Calculated properties

formula & case & method & remark & result \\
\hline
free-standing (001) slab of polar orthorhombic (Pca21) ZrO2 with 6 cation layers & polar c axis, +3% in-plane biaxial strain, unpassivated, face labels refer to the polarization before relaxation & r2SCAN+rVV10 & not checked against measurements; the film left that phase as it relaxed, and what it became depends on the search & effective coordination number (ECN) in cation layer 1, counting from the positively polarised face 5.1; effective coordination number (ECN) in cation layer 2, counting from the positively polarised face 6.6; effective coordination number (ECN) in cation layer 3, counting from the positively polarised face 6.6; effective coordination number (ECN) in cation layer 4, counting from the positively polarised face 6.6; effective coordination number (ECN) in cation layer 5, counting from the positively polarised face 6.6; effective coordination number (ECN) in cation layer 6, counting from the positively polarised face 5.1 \\
free-standing (111) slab of polar orthorhombic (Pca21) HfO2 with 3 cation layers & P ∥ c, 1×2 cell, 1 O²⁻ moved (P− face → P+ face) per 90 Å² & r2SCAN+rVV10 & not checked against measurements & effective coordination number (ECN) in cation layer 1, counting from the positively polarised face 5.8; effective coordination number (ECN) in cation layer 2, counting from the positively polarised face 6.7; effective coordination number (ECN) in cation layer 3, counting from the positively polarised face 5.7 \\